Calculated properties

With transition-state theory on rev-vdW-DF2//r2SCAN+rVV10, we obtain for the etch step (*Ge)(*Si)SiCl2 + HCl(g) → (*Si)SiCl3 + *GeH (HCl breaking the Si-Ge back bond; once the site has reacted with 1 Cl2; Ge in place of one of the site's Si neighbours) on (2×1)-reconstructed Si(100) carrying one Cl on every dimer atom (surface area of 1.18 nm² per cell) (remark: r2SCAN+rVV10 missed its lab check on barriers; includes the strain of a crowded layer) a log10 r (r in s⁻¹ per free site) from the gas phase at 1 Torr, 25 °C of -17.9, a log10 r (r in s⁻¹ per free site) from the gas phase at 1 Torr, 250 °C of -9.1 and a log10 r (r in s⁻¹ per free site) from the gas phase at 1 Torr, 600 °C of -4.3.

Calculations on a Ti atom (bonded to 3 N at 2.06 to 2.13 Å, 1 C at 2.08 Å and 2 O at 2.14 to 2.23 Å; bonded to the added C; in the electrode's outer plane that the polarization points towards) at C on O's site (1.4 Å outside the electrode's outer plane that the polarization points towards) in a stack of TiN(111)/Hf0.5Zr0.5O2 (orthorhombic)/TiN(111) + 5.6 O/nm² with PBEsol ΔSCF on r2SCAN geometries (remark: atoms' shifts narrowly missed their lab check; one small model of the interface; the oxide has a head-to-head domain wall) yield a change in the same atom's Ti 2p binding energy on introducing the defect of -0.12 eV, a Ti 2p binding-energy shift excluding final-state screening, vs. the same atom with no defect of -0.28 eV and a final-state component of the Ti 2p CLS vs. the same atom in the defect-free cell of 0.16 eV.

Calculations on the Al adatom on Al-terminated C15 Al2Sc(111) (ideal cut, lowest-energy termination) with PBEsol + transition-state theory with r2SCAN vibrations (remark: the same calculation in r2SCAN missed its lab check on pure metals' adatoms) yield a log10 of the defect diffusion coefficient in cm²/s at 300 °C of -10.3, a lg(δD) for surface mass transport, δD in cm³/s, T = 100 °C, stoichiometric crystal of -32.3, a lg(δD) for surface mass transport, δD in cm³/s, T = 300 °C, stoichiometric crystal of -24.3 and a lg(δD) for surface mass transport, δD in cm³/s, T = 400 °C, stoichiometric crystal of -22.0.

Calculations on a freestanding 0.46-nm-diameter nanowire oriented along the [100] direction of tungsten disilicide (I4/mmm, no. 139) (wire stoichiometry W2Si2, 4 atoms in the 1D unit cell) with PBEsol on rescaled r2SCAN geometries (remark: this method missed its lab check on elements' work functions; the relaxation wasn't fully converged) yield a workfunction ϕ of 4.22 eV.

With r²SCAN, we obtain for a Ga atom (neighbours O at 1.90, 1.94, 1.98 and 1.98 Å; H at 1.61 Å; nearest metal In at 2.97 Å; 1.61 Å from the defect) at an O vacancy holding one H (charge -1; as H on metal; the missing O was bonded to 2 In, 1 Ga and 1 Zn; nearest metals In at 2.1 Å, Ga at 2.1 Å, Zn at 2.2 Å, In at 2.3 Å and Zn at 3.3 Å) in amorphous InGaZnO4 (remark: not checked against measurements; a learned potential made the glass; it may ionize in a larger cell; metals trap two of the electrons, and in HSE06 such forms are almost never as stable as charge +1; without the cell's charged background, about 0.2 eV higher per unit of positive charge; with the core hole its sign may differ) an initial-state contribution to the Ga 1s binding energy shift from the average over Ga atoms in the defect-free film of 0.48 eV and a Ga 1s binding energy shift without final-state effects, relative to the same atom in the absence of the defect of 0.08 eV.

With GGA-PBEsol, we obtain for the Al adatom on Al/Ti-terminated D022 Al3Ti(112) (ideal truncation of the bulk crystal) (remark: the same calculation in r2SCAN missed its lab check on pure metals' adatoms; this ideal face wouldn't be stable in equilibrium) an energy barrier to migration parallel to [11-1] of 0.56 eV, a ΔE_f + ΔE_m for diffusive transport along [11-1], stoichiometric crystal at 300 °C of 1.18 eV, an E_m (⊥ [11-1]) of 0.50 eV, a total activation energy of diffusion (E_form + E_mig), direction perpendicular to [11-1], stoichiometric crystal at 300 °C of 1.12 eV and a migration barrier across [11-1] relative to the lowest metastable state on the path of 0.20 eV.

With ωB97M-V//ωB97X-D3(BJ), we obtain for the gas-phase ion-pair formation e⁻ + InCl3(NCMe) → InCl2(NCMe)⁺ + Cl⁻ + e⁻ (NCMe: acetonitrile) (remark: not checked against measurements) a thermochemical threshold E_th(0 K) of 7.05 eV.

With DD-r2SCAN, we obtain for an As_O center in alpha-quartz silica (P3_221, no. 154) (spin state with total moment 0 μB for defect charge +3 and 1 μB for defect charge +2) (remark: it has rearranged away from the named sites; an unsure charge correction; a lower state was found) a (2+/3+) CTL above the VBM of 2.66 eV and a (2+/3+) CTL below the CBM of 7.92 eV.